First-principles data

polar orthorhombic zirconia, Pb_Zr by DD-RSH-CAM (remark: this charge state isn't settled) -> nearest-neighbor Pb-O distance (charge state +2) 2.06 Å, displacement of Pb from the lattice site in charge state +2 0.15 Å, nearest-neighbor Pb-O distance (charge state 0) 2.07 Å, displacement of Pb from the lattice site in charge state 0 0.05 Å, nearest-neighbor Pb-O distance (charge state -2) 2.26 Å, displacement of Pb from the lattice site in charge state -2 0.13 Å